{"compound": "C5Sb4", "space_group": "R3c", "method": "r2SCAN50", "computed electronic band gap [eV]": 1.45}
{"compound": "AlBAsSb", "space_group": "Pmm2", "system": "(001)-plane biaxial strain: +1%", "method": "DFT (r2SCAN)", "computed electronic band gap [eV]": 0.00}